According to r2SCAN+U, LiPb2FeO4 in C2, no. 5 has a theoretical density of 7.34 g/cc and a formation energy ΔEcp relative to the most competing phases of 206 meV atom⁻¹.
According to r2SCAN+rVV10, potassium hexachloroniobate(V) in R3, no. 146 has a theoretical density of 2.48 g/cc, a formation energy ΔEcp relative to the most competing phases of 20 meV atom⁻¹ and a cohesive energy of the solid of 3.72 eV per atom.
At the PBE level, ScTi3C4 in Pm-3m, no. 221 shows a theoretical density of 4.59 g/cc, a formation energy ΔEcp relative to the most competing phases of 103 meV atom⁻¹, a cohesive energy of the solid of 7.06 eV per atom and a density of states at the Fermi level of 0.27 per eV per atom.
According to r²SCAN, Co4Ni3Pt in R-3m has a theoretical density of 11.10 g/cc, a cohesive energy of the solid of 4.83 eV per atom and a density of states at the Fermi level of 0.858 per eV per atom.
At the r²SCAN level, NaCuZnF6 in R-3, no. 148 shows a theoretical density of 4.03 g/cc, a formation energy ΔEcp relative to the most competing phases of 17 meV atom⁻¹ and a cohesive energy of the solid of 3.58 eV per atom.
At the r²SCAN level, CaAuBi in F-43m shows a theoretical density of 8.99 g/cc, a cohesive energy of the solid of 3.41 eV per atom and a density of states at the Fermi level of 0.09 per eV per atom.
At the r²SCAN level, LiEuAlH6 in F-43m, no. 216 shows a theoretical density of 3.31 g/cc, a formation energy ΔEcp relative to the most competing phases of 26 meV atom⁻¹ and a cohesive energy of the solid of 2.77 eV per atom.
At the PBE level, BaY2O4 in Cmcm shows a theoretical density of 5.60 g/cc, a formation energy ΔEcp relative to the most competing phases of 38 meV atom⁻¹ and a cohesive energy of the solid of 6.50 eV per atom.